DFT results

manganese chromium selenide (MnCr₂Se₄) (P-1), neutral chromium monovacancy (V_Cr), 28-site supercell | r²SCAN (remark: doubtful: the moment doesn't fit the electron count, so bands are partly filled on this k-mesh) | total spin magnetic moment of the cell: 2.227 Bohr magnetons | maximum spin magnetic moment on a single atom: 4.028 Bohr magnetons
LaCo4B (P6/mmm), Y substituting for La (18-fold site), 1 in 6 | GGA-PBEsol | N(E) within ~0.4 eV of EF: 1.147 states/eV per atom | spin polarisation near the Fermi level: -53.77 % | total spin magnetic moment of the cell: 19.64 Bohr magnetons | maximum spin magnetic moment on a single atom: 1.577 Bohr magnetons
Hf5N4 (I4/m) | GGA-PBEsol | heat of formation: -1.71 eV/atom
Cu2Cr3AsS8 (R-3m), neutral Cr vacancy, 28-atom cell | HISS | total spin magnetic moment of the cell: 10.92 Bohr magnetons | maximum spin magnetic moment on a single atom: 2.871 Bohr magnetons
strontium hafnium sulfide (Sr₂Hf₃S₈) (C2/m), phosphorus incorporated on the sulfur sublattice (P_S) (site 2 of 3), 1 out of 16 | r²SCAN | computed width of the largest electronic gap close to EF: 0.922 eV | computed E_LUMO − E_HOMO: 0.922 eV
magnesium zinc cadmium selenide (Mg₂Zn₅CdSe₈) (P1), close dopant pair | r2SCAN0 | computed width of the largest electronic gap close to EF: 3.456 eV | computed E_LUMO − E_HOMO: 3.456 eV
Cs₂PbF₂Cl₂(100) surface (I4/mmm), 9.7 Å thin film | MS-B86bl | computed energy band gap: 4.14 eV
La₇RuPt₄ intermetallic (Cm), gold incorporated on the platinum sublattice (Au_Pt) (site 4 of 4), 1 out of 12 | r²SCAN | a-axis lattice constant: 13.95 angstrom | unit-cell edge length b: 4.132 angstrom | cell parameter along the c axis: 12.66 angstrom | avg. dopant–NN distance (6 neighbors): 3.060 angstrom | ΔV_atom/V_atom: 0.625 %